{"compound": "vacant O site with 2 additional H near the a-SiO2/a-InGaZnO4 interface (model #2)", "system": "1.8 angstroms inside the SiO2 (amorphous) from interface 2", "method": "HISS", "remark": "one site in one model; a metastable level in HSE06; the same calculation in HSE06 missed its lab check", "transition level above valence band of amorphous InGaZnO4 (+1/0) [eV]": 2.00}